Computed values

Crystal & Space group & Case & Method & Remark & E_bind (Si_Hf^-2 + Sr_Hf^-2 → (Si_Hf-Sr_Hf)^-4, positive if bound) [eV] \\
\hline
HfO2 & Pca21 & Si on Hf's site next to Sr on Hf's site & PBE0 & some electrons of Si_Hf–Sr_Hf(-4) may be the host's own & -0.10 \\